First-principles data

LiNi₃Cu₃Sn (Amm2) / r2SCAN+rVV10 / density of states within about 0.2 eV of the Fermi level: 0.481 states/eV per atom
MgZnO₂ (Amm2) / MACE-MPA-0 (machine-learned potential) / formation energy: -2.14 eV/atom
sphalerite (ZnS), uniaxial [001] strain of +0.8% / GGA-PBE / hole mass (harmonic mean over directions): 0.363 m_e / energy relative to the unstrained cell: 0.188 meV/atom / uniaxial stress, positive in tension: 0.458 GPa; vs experiment: unstrained ZnS (zincblende, F-43m): hole mass 0.59 m_e (300 K)
TaSiC₂ (P6₃mc) / LAK / density of states within about 0.2 eV of the Fermi level: 0.306 states/eV per atom
MoAg (P4/mmm), (001) plane strained biaxially by +2.4%, remaining dimensions unchanged / DFT-LDA (remark: doubtful) / energy relative to the unstrained cell: 28.22 meV/atom
ZnCdGaAl3O8 (R3m), +1.5% biaxial strain in the (0001) plane / r2SCAN meta-GGA / calculated band gap: 3.40 eV
PdNiGe (P4/nmm) / GGA-PBE (remark: doubtful) / density of states within about 0.2 eV of the Fermi level: 0.170 states/eV per atom
Mg₃Cd₃Sb₄ (P-42m) / PET-OMat-S (machine-learned potential) (remark: without LO-TO splitting) / highest zone-center phonon frequency: 230 cm-1
HfMoS₂Te₂ (P3m1) / DFT-LDA / formation energy: -0.83 eV/atom
RbBrF₆ (R-3) / SevenNet-l3i5 (machine-learned potential) / lowest optical phonon at the zone centre (negative if imaginary): 21.67 cm⁻¹
Pb₂STe (C2) / SevenNet-0 (machine-learned potential) / energy relative to the C2/m order: 0.602 meV/atom
Ge2SSe, sheet, -1.2% biaxial strain in its plane / GGA-PBE / electron affinity: 3.38 eV
Bi₃SbTe₆ (Pm), -1.5% (001) biaxial strain / PBE+D3(BJ) / lattice constant a: 7.438 Å / lattice constant b: 4.290 Å / lattice constant c: 10.55 Å / density: 7.681 g/cm³ / mean distance to the nearest neighbour: 3.052 Å / shortest distance from Bi to its first shell of neighbours: 3.029 Å
rock-salt YTe (Fm-3m) / DFT-LDA / formation energy: -1.43 eV/atom
Ba2LaRu3O9 (P-3m1) / PET-OMat-S (machine-learned potential) / elastic constant C44: 48.32 GPa / Poisson's ratio (Hill average): 0.344 / longitudinal speed of sound in a polycrystal: 5.657 km/s / transverse speed of sound in a polycrystal: 2.762 km/s / elastic Debye temperature: 392.1 K
MgCdZnO₃ (Cm) / GGA-PBEsol / lowest optical phonon at the zone centre (negative if imaginary): 86.17 cm⁻¹
W₇Ta (C2/m) / r2SCAN+rVV10 (remark: doubtful: it includes the strain energy of another functional's geometry) / formation energy: -0.06 eV/atom
Cr5B2Si (I4/mcm) / GGA-PBEsol / volume: 9.8 Å³/atom
Hf₂Ti₅IrSi₈ (Pm), +3.6% (010) biaxial strain / r2SCAN meta-GGA / lattice constant a: 6.693 Å / lattice constant b: 3.624 Å / lattice constant c: 10.40 Å / density: 6.673 g/cm³ / mean distance to the nearest neighbour: 2.514 Å / shortest distance from Si to its first shell of neighbours: 2.386 Å
LaLi (Pm-3m), on the lattice of LaMg / DFT-LDA / calculated band gap: 0.00 eV
Zn2HfSiO6 (R3) / GGA-PBEsol / hole mass (harmonic mean over directions): 1.248 m_e
HfWSe₅ (Pmn2₁), P = 2.5 GPa / GGA-PBE / volume: 29.3 Å³/atom
CdZn₃O₄ (P4/mmm) / GGA-PBEsol / formation energy: -1.22 eV/atom
YSc₆InN₈ (Cmmm), (001) plane strained biaxially by +4.5%, remaining dimensions unchanged / vdW-DF-cx / calculated band gap: 0.37 eV
Ti₂CN (P4/mmm), +1% (001) biaxial strain / GGA-PBEsol / volume: 9.7 Å³/atom
RbYOTe (Pmm2), -2.25% (001) biaxial strain / GGA-PBE / volume: 34.2 Å³/atom
MnFeTe₂ (P-3m1) / GGA-PBEsol / lattice constant a: 4.070 Å / lattice constant c: 5.213 Å / density: 8.127 g/cm³ / mean distance to the nearest neighbour: 2.617 Å / shortest distance from Mn to its first shell of neighbours: 2.606 Å / longest distance from Mn to its first shell of neighbours: 2.750 Å
willemite-II Si3N4 (I-43d), +1% biaxial strain in the (001) plane / PET-OMAD-S+D3(BJ) (machine-learned potential) / energy relative to the unstrained cell: 2.096 meV/atom / mean in-plane stress, positive in tension: 3.614 GPa
InGaPSb (P3m1), -1% biaxial strain in the (0001) plane / GGA-PBE / volume: 27.9 Å³/atom
Sb₂AsClI₂ (Pmc2₁) / DFT-LDA / mean electron effective mass: 0.42 m_e
TaW₃S₇Se (P3m1), +1.5% (0001) biaxial strain / GFN1-xTB (tight binding) / density of states within about 0.4 eV of the Fermi level: 0.243 states/eV per atom / energy relative to the unstrained cell: 5.204 meV/atom / mean in-plane stress, positive in tension: 3.139 GPa
PbTiO4 (Cmmm), on the lattice of PbGeO4 / HSE06 hybrid DFT / calculated band gap: 2.66 eV